{"formula": "WCo2Ni", "sg": "P4/mmm", "xc": "r²SCAN", "density of states within about 0.2 eV of the Fermi level [states/eV per atom]": 0.498, "mean Fermi velocity [10⁵ m/s]": 2.443}
{"formula": "MgAu2Al", "sg": "P4/mmm", "xc": "SCAN+rVV10", "density of states within about 0.2 eV of the Fermi level [states/eV per atom]": 0.243, "mean Fermi velocity [10⁵ m/s]": 11.73}
{"formula": "NbTe2Cl2", "sg": "C2/m", "xc": "rVV10", "density of states within about 0.2 eV of the Fermi level [states/eV per atom]": 0.383}
{"formula": "WTaMoRu", "sg": "P4mm", "case": "on the lattice of TiTaMoRu", "xc": "TPSS", "density of states within about 0.2 eV of the Fermi level [states/eV per atom]": 0.658, "mean Fermi velocity [10⁵ m/s]": 3.676}
{"formula": "YPt2NiB", "sg": "P4/mmm", "xc": "HISS", "density of states within about 0.2 eV of the Fermi level [states/eV per atom]": 0.405}
{"formula": "Ni3AuSn2", "sg": "P6/mmm", "case": "lattice fixed to that of Ni3InSn2", "xc": "LDA", "density of states within about 0.2 eV of the Fermi level [states/eV per atom]": 0.603, "largest spin moment on one atom [μB]": 0.000}
{"formula": "ZnZr2Sn", "sg": "I4/mmm", "xc": "LDA", "density of states within about 0.2 eV of the Fermi level [states/eV per atom]": 0.625, "mean Fermi velocity [10⁵ m/s]": 4.453}
{"formula": "BaCa2Mg", "sg": "P4/mmm", "xc": "vdW-DF-cx", "density of states within about 0.2 eV of the Fermi level [states/eV per atom]": 1.367, "mean Fermi velocity [10⁵ m/s]": 2.561}
{"formula": "NbW5Ta2", "sg": "I4/mmm", "xc": "GGA-PBEsol", "density of states within about 0.2 eV of the Fermi level [states/eV per atom]": 0.468, "shear modulus (Hill average) [GPa]": 115.1, "Young's modulus (Hill average) [GPa]": 303.2, "elastic constant C11 [GPa]": 462.5, "elastic constant C12 [GPa]": 182.9, "elastic constant C13 [GPa]": 185.1}
{"formula": "TaVCrRu", "sg": "P4mm", "xc": "BEEF-vdW", "density of states within about 0.2 eV of the Fermi level [states/eV per atom]": 0.462, "mean Fermi velocity [10⁵ m/s]": 3.306}
{"formula": "HfNbSi2C4", "sg": "P3m1", "case": "ε_biax = -0.75% in the (0001) plane", "xc": "optB88-vdW", "density of states within about 0.2 eV of the Fermi level [states/eV per atom]": 0.379, "energy relative to the unstrained cell [meV/atom]": 1.562, "mean in-plane stress, positive in tension [GPa]": -2.604}
{"formula": "Ta2VMoGa2", "sg": "P-4m2", "xc": "GGA-PBEsol", "density of states within about 0.2 eV of the Fermi level [states/eV per atom]": 0.398}
{"formula": "CuPb2P3", "sg": "Imm2", "xc": "r²SCAN", "density of states within about 0.2 eV of the Fermi level [states/eV per atom]": 0.151, "shear modulus (Hill average) [GPa]": 28.65, "Young's modulus (Hill average) [GPa]": 74.52, "Poisson's ratio (Hill average)": 0.300, "longitudinal speed of sound in a polycrystal [km/s]": 3.945, "transverse speed of sound in a polycrystal [km/s]": 2.107}
{"formula": "Hf3C2N", "sg": "I4/mmm", "xc": "MS-PBEl", "density of states within about 0.2 eV of the Fermi level [states/eV per atom]": 0.188}
{"formula": "AlB2-type ZrB2", "case": "ε_biax = +0.5% in the (10-10) plane", "xc": "HSE", "density of states within about 0.2 eV of the Fermi level [states/eV per atom]": 0.082, "energy relative to the unstrained cell [meV/atom]": 1.004, "mean in-plane stress, positive in tension [GPa]": 3.123}
{"formula": "D022 VPd3", "sg": "I4/mmm", "case": "ε_biax = +1% in the (001) plane", "xc": "HSE", "remark": "doubtful: the run may have ended in a false, metastable or unconverged electronic or spin state", "density of states within about 0.2 eV of the Fermi level [states/eV per atom]": 0.685, "spin polarisation near the Fermi level [%]": 34.67, "largest spin moment on one atom [μB]": 2.289, "mean in-plane stress, positive in tension [GPa]": -3.275}
{"formula": "ReRh2", "sg": "Cmcm", "case": "ε_biax = -2% in the (010) plane", "xc": "GGA-PBEsol", "density of states within about 0.2 eV of the Fermi level [states/eV per atom]": 0.601, "energy relative to the unstrained cell [meV/atom]": 24.91, "mean in-plane stress, positive in tension [GPa]": -15.09}
{"formula": "Sc2AuIn", "sg": "P4/mmm", "case": "at 1 GPa", "xc": "revTPSS", "density of states within about 0.2 eV of the Fermi level [states/eV per atom]": 0.779}
{"formula": "CaZn2AlSi", "sg": "I-4m2", "xc": "GGA-PBEsol", "density of states within about 0.2 eV of the Fermi level [states/eV per atom]": 0.183, "Drude plasma energy (mean over directions) [eV]": 4.940, "Drude plasma energy (in the basal plane) [eV]": 5.907, "Drude plasma energy (along c) [eV]": 1.849, "resistivity times mean free path, ρλ (mean over directions) [10⁻¹⁶ Ω m²]": 20.68, "resistivity times mean free path, ρλ (in the basal plane) [10⁻¹⁶ Ω m²]": 14.59}
{"formula": "MoPt2", "sg": "Immm", "case": "[010] axis strained uniaxially by -1%", "xc": "HSEsol+SOC", "density of states within about 0.2 eV of the Fermi level [states/eV per atom]": 0.470, "mean Fermi velocity [10⁵ m/s]": 6.263, "energy relative to the unstrained cell [meV/atom]": 1.653, "uniaxial stress, positive in tension [GPa]": -3.301}
{"formula": "V2TiSiC4", "sg": "P3m1", "case": "[0001] axis strained by +2.25%, remaining dimensions unchanged", "xc": "LDA", "density of states within about 0.2 eV of the Fermi level [states/eV per atom]": 0.547, "energy relative to the unstrained cell [meV/atom]": 5.938, "uniaxial stress, positive in tension [GPa]": 7.477}
{"formula": "ZrZn2Ga", "sg": "P4/mmm", "xc": "optB86b-vdW", "density of states within about 0.2 eV of the Fermi level [states/eV per atom]": 0.319, "mean Fermi velocity [10⁵ m/s]": 6.265}
{"formula": "Cu2Zn3", "sg": "R-3m", "xc": "vdW-DF-C09", "density of states within about 0.2 eV of the Fermi level [states/eV per atom]": 0.201}
{"formula": "Y3Co2Ga", "sg": "P4/mmm", "case": "lattice fixed to that of Sc3Co2Ga", "xc": "HSE03", "density of states within about 0.2 eV of the Fermi level [states/eV per atom]": 0.421}